Simulation summary

crystal  space group  system  method  specific surface energy [J/m²]
tetragonal FeTa5(101) slab  P4/mmm, #123  12.1 Å thick film  r²SCAN+rVV10  3.22